Simulation summary

La4As2Cl3 (P-3m1, #164) | r2SCAN+rVV10 | states at the Fermi level per eV per atom of its element (La 5d): 0.80 | states at the Fermi level per eV per atom of its element (La 4f): 0.15 | states at the Fermi level per eV per atom of its element (As 4s): 0.001 | states at the Fermi level per eV per atom of its element (As 4p): 0.059 | states at the Fermi level per eV per atom of its element (Cl 3p): 0.046